Computed values

amorphous SiO2, F on O's site, mean over sites by HSE06 hybrid DFT (remark: this method missed its lab check; a learned potential made the glass; HSE06 spreads holes too much in silica; only 3 of 6 sites gave a value) -> vertical trap level above the valence band edge for q = +1 → 0 7.28 eV, vertical defect level below Ec, charge state +1 to 0 0.21 eV
a-SiN (atomic ratio Si:N = 42.9:57.1), As_N, site-averaged by HSE06 hybrid DFT (remark: this method missed its lab check in oxides; a learned potential made the glass; only 3 of 6 sites gave a value) -> vertical trap level above the valence band edge for q = 0 → +1 0.07 eV, vertical defect level below Ec, charge state 0 to +1 4.19 eV
amorphous ZrO2, Cl on O's site, mean over sites by HSE06 hybrid DFT (remark: this method missed its lab check; a learned potential made the glass; only 2 of 6 sites gave a value) -> vertical trap level above the valence band edge for q = 0 → +1 3.45 eV, vertical defect level below Ec, charge state 0 to +1 1.67 eV
a-Al–O (40 at.% Al and 60 at.% O), Cᵢ, site-averaged by HSE06 hybrid DFT (remark: this method missed its lab check; a learned potential made the glass) -> vertical trap level above the valence band edge for q = 0 → +1 0.91 eV, vertical defect level below Ec, charge state 0 to +1 4.55 eV, vertical trap level above the valence band edge for q = -1 → 0 2.02 eV, vertical defect level below Ec, charge state -1 to 0 3.44 eV, vertical trap level above the valence band edge for q = -2 → -1 2.26 eV, vertical defect level below Ec, charge state -2 to -1 3.21 eV
a-Si–N–O (40 at.% Si, 40 at.% N and 20 at.% O), Oᵢ, site-averaged by HSE06 hybrid DFT (remark: this method missed its lab check in oxides; a learned potential made the glass; only 3 of 6 sites gave a value) -> vertical trap level above the valence band edge for q = +1 → 0 1.74 eV, vertical defect level below Ec, charge state +1 to 0 3.08 eV